Computed values

Pt5MgP [P4/mmm] by r2SCAN -> cell volume per atom 15 Å³/atom
In2Ca3O6 [I4/mmm], P = 6 GPa by HSE06 -> calculated Eg (direct) 3.558 eV
Zr2PdAuCu2In2 [P-4m2] by revTPSS -> formation energy per atom -0.5 eV/atom
K2LiIrH6 [P-3m1] by PBEsol -> lowest optical phonon frequency at Γ (imaginary shown as negative) 81.39 cm^-1
L12 Pt3V, -3% uniaxial deformation along [001] by HSE06 -> density of states within about 0.2 eV of the Fermi energy 0.440 states/eV per atom, spin polarization P close to the Fermi level 55.88 %, largest atomic spin magnetic moment 1.924 μB, ΔE vs. the undeformed cell 10.22 meV/atom, σ (uniaxial, tension positive) -7.160 GPa [measured: unstrained Pt3V (phase not stated): ordered moment = 1 μB (for V, 1.7 K, atomically ordered)]
GaRe2C [P63/mmc] by LDA -> formation energy per atom 0.3 eV/atom
CuCo3Pr2B4 [C222] by PBEsol -> density of states within about 0.4 eV of the Fermi energy 1.502 states/eV per atom, spin polarization P close to the Fermi level 70.16 %, largest atomic spin magnetic moment 1.853 μB
Na2Rb2SSe [P4mm] by r2SCAN+rVV10 -> cell volume per atom 31 Å³/atom